compound  space group  case  theory  remark  result
GeSiCSn  I2₁2₁2₁, No. 24  neutral silicon antisite on the carbon site (SiC), 32-atom host supercell  PBEsol+D3(BJ)  -  calculated E_gap (HOMO-LUMO) 0.000 eV
Ga₂In₆P₂As₅Te  P3m1, No. 156  distant pair  HSE06 hybrid DFT  -  calculated E_gap (HOMO-LUMO) 0.000 eV
Al₂In₅P₄Sb₃  Cm, No. 8  neutral indium monovacancy (VIn) (site 1 of 5), 42-atom host supercell  TM  -  calculated E_gap (HOMO-LUMO) 0.000 eV
GaIn₇As₅Sb₃  R3m, No. 160  neutral gallium antisite on the indium site (GaIn) (site 1 of 7), 48-atom host supercell  HSE06 hybrid DFT  -  calculated E_gap (HOMO-LUMO) 0.061 eV
MgSiO₃ post-perovskite  -  lead replacing silicon (PbSi), 25% Pb doping  DD-RSH-CAM  -  calculated E_gap (HOMO-LUMO) 4.434 eV
Zn₄Hg₂SeTe₅  P3m1, No. 156  gold replacing zinc (AuZn) (site 1 of 4), substituted fraction x = 1/12  r2SCAN meta-GGA  -  calculated E_gap (HOMO-LUMO) 0.000 eV
Nb₂Cu₃O₈  P1̄, No. 2  molybdenum replacing niobium (MoNb), substituted fraction x = 1/4  HSE06 hybrid DFT  not the ground state  calculated E_gap (HOMO-LUMO) 0.541 eV; net magnetic moment of the simulation cell (spin only) 5 Bohr magnetons; maximum spin magnetic moment on a single atom 0.736 Bohr magnetons
Chevrel-phase Mo₃Se₄  -  tantalum replacing molybdenum (TaMo), substituted fraction x = 1/12  DFT (PBEsol)  -  calculated E_gap (HOMO-LUMO) 0.000 eV
AlIn₆As₂Sb₅  Cm, No. 8  neutral indium monovacancy (VIn) (site 4 of 6), 42-atom host supercell  B3LYP  -  calculated E_gap (HOMO-LUMO) 0.000 eV
GaAuTe₂  I4̄2d, No. 122  -  AM05  -  calculated E_gap (HOMO-LUMO) 0.026 eV
MoWSn₂S₈  P3m1, No. 156  antimony replacing sulfur (SbS) (site 5 of 8), substituted fraction x = 1/32  r²SCAN+D3(BJ)  -  calculated E_gap (HOMO-LUMO) 0.000 eV
Ga₂In₃N₅  R3m, No. 160  neutral indium monovacancy (VIn) (site 1 of 3), 30-atom host supercell  HSE06 hybrid DFT  -  calculated E_gap (HOMO-LUMO) 0.643 eV; net magnetic moment of the simulation cell (spin only) 3 Bohr magnetons; maximum spin magnetic moment on a single atom 0.614 Bohr magnetons
angelellite (Fe₄As₂O₁₁)  -  neutral iron monovacancy (VFe) (site 2 of 2), 34-atom host supercell  optB88-vdW  not the ground state; doubtful: the moment doesn't fit the electron count, so bands are partly filled on this k-mesh  calculated E_gap (HOMO-LUMO) 0.000 eV
FeSi-type RuSi  -  silver replacing ruthenium (AgRu), substituted fraction x = 1/16  mBJ  -  calculated E_gap (HOMO-LUMO) 0.000 eV
SnCd₂MgO₄  Amm2, No. 38  neutral magnesium antisite on the cadmium site (MgCd), 32-atom host supercell  HSE06+D3(BJ)  -  calculated E_gap (HOMO-LUMO) 1.382 eV
stannite ZnCu₂GeSe₄  -  tin replacing selenium (SnSe), substituted fraction x = 1/16  HSEsol+SOC  -  calculated E_gap (HOMO-LUMO) 0.076 eV
Si₅GeSn₄  I4̄m2, No. 119  -  DFT (PBEsol)  -  calculated E_gap (HOMO-LUMO) 0.189 eV
Mg₄Si₄SeO₁₁  P1, No. 1  intermediate pair configuration  HSE06 hybrid DFT  -  calculated E_gap (HOMO-LUMO) 3.970 eV
AlGa₂AsSb₂  P2, No. 3  tin replacing antimony (SnSb) (site 3 of 3), substituted fraction x = 1/8  DD-RSH-CAM  -  calculated E_gap (HOMO-LUMO) 0.000 eV
Ga₆InSb₇  R3m, No. 160  -  MS1  -  calculated E_gap (HOMO-LUMO) 0.000 eV
Ta₃S₅  P1, No. 1  arsenic replacing sulfur (AsS) (site 7 of 10), substituted fraction x = 1/20  HSE06 hybrid DFT  -  calculated E_gap (HOMO-LUMO) 0.000 eV
Zn₂CdMgO₄  I4̄, No. 82  arsenic replacing oxygen (AsO), substituted fraction x = 1/16  HISS  -  calculated E_gap (HOMO-LUMO) 0.000 eV
H₈CdCuO₄Cl₄  P1̄, No. 2  -  DD-RSH-CAM  -  calculated E_gap (HOMO-LUMO) 6.495 eV; maximum spin magnetic moment on a single atom 0.862 Bohr magnetons
CuCsBr₃  C222₁, No. 20  neutral copper monovacancy (VCu), 40-atom host supercell  r²SCAN0  doubtful  calculated E_gap (HOMO-LUMO) 0.984 eV; net magnetic moment of the simulation cell (spin only) 1 Bohr magnetons
AlCoMn₂  F4̄3m, No. 216  gallium replacing manganese (GaMn) (next to 4 Co and 4 Mn), substituted fraction x = 1/16  vdW-DF-C09  doubtful: the moment doesn't fit the electron count, so bands are partly filled on this k-mesh  calculated E_gap (HOMO-LUMO) 0.000 eV
monoclinic AlNbO4  C2/m  Cd substituting for Nb, 25% Cd  HSE06 hybrid DFT  -  calculated E_gap (HOMO-LUMO) 2.391 eV; net magnetic moment of the simulation cell (spin only) 3 Bohr magnetons; maximum spin magnetic moment on a single atom 1.034 Bohr magnetons
Ca2AgO6I  R3  -  HSE06 hybrid DFT  -  calculated E_gap (HOMO-LUMO) 2.881 eV
As₂Te₃  P1̄, No. 2  -  HSE06+D3(BJ)  doubtful  calculated E_gap (HOMO-LUMO) 0.131 eV
Zn₃HgSTe₃  P3m1, No. 156  -  DFT-LDA  -  calculated E_gap (HOMO-LUMO) 0.000 eV
gamma-Li₃PS₄  -  antimony replacing sulfur (SbS) (site 1 of 3), substituted fraction x = 1/16  PBEsol+D3(BJ)  -  calculated E_gap (HOMO-LUMO) 0.556 eV
stannite HgCu₂SiTe₄  I4̄2m, No. 121  nickel replacing copper (NiCu), substituted fraction x = 1/10  DFT-LDA  -  calculated E_gap (HOMO-LUMO) 0.000 eV
Sn₃TiS₈  P3m1, No. 156  phosphorus replacing sulfur (PS) (site 6 of 8), substituted fraction x = 1/24  DD-r²SCANH  -  calculated E_gap (HOMO-LUMO) 0.000 eV